Simulation summary

KMn2O3(OH) (P-1) was studied in r2SCAN+U+rVV10, where its density equals 4.04 g/cm³ and its energy above competing phases equals 40 meV/atom.
Within DFT (r2SCAN), CsCuO (I4/mmm) is found to have a density of 4.80 g/cm³, an energy above competing phases of -52 meV/atom and a cohesive energy of 3.54 eV/atom.
Within DFT (r2SCAN), Ag3Ta4O12 (silver tantalum oxide) (Im-3) is found to have a calculated band gap of 0.00 eV.
Rb3AuSn4 intermetallic (Pmmn) was studied in DFT (PBE), where its volume equals 41.0 Å³/atom.